Calculated properties

Pb₂Sn₂Se₃Te (space group #47), Ga-for-Sn substitution, site fraction 1/8 by PBEsol → theoretical occupied-unoccupied gap 0.000 eV
InGa₃TeS₃ (space group #156) by rVV10 → theoretical occupied-unoccupied gap 0.017 eV
Cu2ZnSiSe4 (space group Pmn21), Bi substituting for Se (site 3 of 3), 1 in 16 by DSH → theoretical occupied-unoccupied gap 1.018 eV, total spin moment per cell 1 Bohr magnetons, largest local spin magnetic moment μ_spin 0.231 Bohr magnetons
In₃GaP₄ (space group #160), Sb-for-P substitution (site 4 of 8), site fraction 1/24 by PBEsol → theoretical occupied-unoccupied gap 0.195 eV
stannite Cu₂ZnSiTe₄ (space group #121) by vdW-DF3-opt1 → theoretical occupied-unoccupied gap 0.194 eV
Pb3Sn2S5 (space group C2/m), As substituting for S (next to 6 Pb), 1 in 15 by HSE06 → theoretical occupied-unoccupied gap 0.000 eV
Mg₂TaN₃ (space group #12), Mo-for-Ta substitution, site fraction 1/6 by HSE06 → theoretical occupied-unoccupied gap 0.873 eV, total spin moment per cell 1 Bohr magnetons
zinc telluride (space group #164), neutral Zn interstitial, 36-atom host supercell by HSE06+D3(BJ) → theoretical occupied-unoccupied gap 0.164 eV, total spin moment per cell 0.000 Bohr magnetons, largest local spin magnetic moment μ_spin 0.000 Bohr magnetons
Ga₃AlN₂P₂ (space group #38), Ge-for-Ga substitution (site 1 of 2), site fraction 1/18 by HSE06 → theoretical occupied-unoccupied gap 0.000 eV
TiTcPtAl (space group #216), neutral Ti-on-Pt antisite defect, 32-atom host supercell by TASK → theoretical occupied-unoccupied gap 0.181 eV
MgBeZn₂Te₄ (space group #156), Ga-for-Zn substitution (site 1 of 2), site fraction 1/8 by HSE06 → theoretical occupied-unoccupied gap 0.000 eV
Ti₆Al₂O (space group #225), Pb-for-Ti substitution, site fraction 1/24 by HSE06 → theoretical occupied-unoccupied gap 0.000 eV
InGaPSb (space group #8), neutral In monovacancy (next to 1 P and 3 Sb), 36-atom host supercell by TM → theoretical occupied-unoccupied gap 0.000 eV
Sc₄InGa₃N₈ (space group #156), neutral N monovacancy (site 8 of 8), 48-atom host supercell by DD-r2SCANH → theoretical occupied-unoccupied gap 1.236 eV, total spin moment per cell 1 Bohr magnetons, largest local spin magnetic moment μ_spin 0.104 Bohr magnetons
Cs₂NaTlF₆ (space group #225), Au-for-Tl substitution, site fraction 1/4 by r2SCANh → theoretical occupied-unoccupied gap 2.736 eV, total spin moment per cell 2 Bohr magnetons, largest local spin magnetic moment μ_spin 1.120 Bohr magnetons
Mg₅Zn₃O₈ (space group #166), Cu-for-Mg substitution (site 2 of 3), with 20% copper by optB88-vdW → theoretical occupied-unoccupied gap 0.442 eV
In₅P₂AsSb₂ (space group #119) by SOGGA11 → theoretical occupied-unoccupied gap 0.000 eV
Ga8P3As2Sb3 (space group P3m1), neutral Sb-on-P antisite (site 3 of 3), 48-atom cell by HSE06 → theoretical occupied-unoccupied gap 0.036 eV
Cd₇ZnSe₅Te₃ (space group #6), As-for-Se substitution (site 2 of 5), site fraction 1/10 by EV93 → theoretical occupied-unoccupied gap 0.000 eV
HgZnC₄N₄S₄ (space group #1), neutral C-on-N antisite defect, 28-atom host supercell by HISS → theoretical occupied-unoccupied gap 2.110 eV, total spin moment per cell 1 Bohr magnetons, largest local spin magnetic moment μ_spin 0.175 Bohr magnetons
CdZn₇S₆Se₂ (space group #8), Sb-for-S substitution (site 1 of 6), site fraction 1/12 by HSE06 → theoretical occupied-unoccupied gap 0.000 eV
SnGeSi₆ (space group #156) by PBEsol → theoretical occupied-unoccupied gap 0.000 eV
Ga5Al3As7Sb (space group Pm), Sn substituting for Al (site 1 of 3), 1 in 6 by PBEsol → theoretical occupied-unoccupied gap 0.000 eV
Al₁₃Ge₂P₁₀Sb₅ (space group #5), widely separated impurity pair by HSE06 → theoretical occupied-unoccupied gap 0.608 eV